Computed values

IrAcRa2O6 in C2/m, no. 12 | r2SCAN | stiffness constant D in the magnon dispersion E = Dq²: 484 meV Å² | exchange constant A: 2.3 pJ/m
LiAg2F4 in Fddd | r2SCAN | stiffness constant D in the magnon dispersion E = Dq²: 120 meV Å² | exchange constant A: 0.52 pJ/m
SrScB2O6 in R-3, no. 148 | r2SCAN | stiffness constant D in the magnon dispersion E = Dq²: 421 meV Å² | exchange constant A: 1.4 pJ/m
TiCr2BiO8 in Cmmm, no. 65 | r2SCAN | stiffness constant D in the magnon dispersion E = Dq²: 139 meV Å² | exchange constant A: 2.1 pJ/m
cubic perovskite RuBaO3 in Pm-3m, no. 221 | r2SCAN | stiffness constant D in the magnon dispersion E = Dq²: 342 meV Å² | exchange constant A: 4.6 pJ/m
Ti3Te2Se2 in C2/m, no. 12 | r2SCAN | stiffness constant D in the magnon dispersion E = Dq²: 3130 meV Å² | exchange constant A: 4.0 pJ/m
NbCaBa2O6 in Fm-3m, no. 225 | r2SCAN | stiffness constant D in the magnon dispersion E = Dq²: 658 meV Å² | exchange constant A: 1.7 pJ/m
Fr2KCu2Cl6 in C2/m | r2SCAN | stiffness constant D in the magnon dispersion E = Dq²: 82 meV Å² | exchange constant A: 0.10 pJ/m
Ru2FrO8 in R-3m, no. 166 | r2SCAN | stiffness constant D in the magnon dispersion E = Dq²: 397 meV Å² | exchange constant A: 0.75 pJ/m
MnSrAsO6 in P312, no. 149 | r2SCAN | stiffness constant D in the magnon dispersion E = Dq²: 284 meV Å² | exchange constant A: 2.0 pJ/m
PdF3 in R-3c, no. 167 | r2SCAN | stiffness constant D in the magnon dispersion E = Dq²: 466 meV Å² | exchange constant A: 3.6 pJ/m
Ca2AgOsO6 in R3 | r2SCAN | stiffness constant D in the magnon dispersion E = Dq²: 709 meV Å² | exchange constant A: 2.1 pJ/m
RhLi6KO6 in R-3m, no. 166 | r2SCAN | stiffness constant D in the magnon dispersion E = Dq²: 224 meV Å² | exchange constant A: 1.3 pJ/m
Ni7YO12 in Im-3, no. 204 | r2SCAN | stiffness constant D in the magnon dispersion E = Dq²: 391 meV Å² | exchange constant A: 5.9 pJ/m
RuZn2 in I41/amd | r2SCAN | stiffness constant D in the magnon dispersion E = Dq²: 682 meV Å² | exchange constant A: 6.3 pJ/m
RhPt3Ba2O12 in R-3m, no. 166 | r2SCAN | stiffness constant D in the magnon dispersion E = Dq²: 186 meV Å² | exchange constant A: 1.5 pJ/m
IrCs2I2Br4 in I4/mmm, no. 139 | r2SCAN | stiffness constant D in the magnon dispersion E = Dq²: 534 meV Å² | exchange constant A: 0.69 pJ/m
L12 Co3V | r2SCAN | stiffness constant D in the magnon dispersion E = Dq²: 1350 meV Å² | exchange constant A: 23 pJ/m
IrScBa2O6 in Fm-3m, no. 225 | r2SCAN | stiffness constant D in the magnon dispersion E = Dq²: 331 meV Å² | exchange constant A: 2.0 pJ/m
PdYBa2O6 in Fm-3m, no. 225 | r2SCAN | stiffness constant D in the magnon dispersion E = Dq²: 624 meV Å² | exchange constant A: 1.7 pJ/m
RuCrV in P3m1, no. 156 | r2SCAN | stiffness constant D in the magnon dispersion E = Dq²: 2480 meV Å² | exchange constant A: 25 pJ/m